DFT results

second intermediate in the aqueous cleavage of the Si-N bond of SiCl(OH)2-NHSiH3 (a cluster model of nitride with leftover Cl) by H2PO4⁻, 3 further explicit waters, etchant at 1 mol/L, associative path; at this point: adduct
functional: B3LYP-D4/C-PCM
silicon–nitrogen separation along the bond to the leaving group: 1.915 angstrom